DFT results

[hybrid DFT (HSE06)] Sr4AsPClBr in P2/m, No. 10: elastic Debye temperature = 232.9 K
[r²SCAN+SOC] TiNbAl2 in P4/mmm, No. 123: density of states within about 0.4 eV of the Fermi level = 0.633 states/eV per atom
[hybrid DFT (HSE06)] Ti4CoPt3Si4 in Pm, No. 6, neutral antisite titanium on the platinum sublattice (TiPt) (site 3 of 3), 24-atom cell, from the pure elements (remark: doubtful: it includes the strain energy of another functional's geometry): formation energy = 1.6 eV
[HISS+SOC] YSc5S6 (010) in C2/m, No. 12, 16.5 Å film: work function = 2.9 eV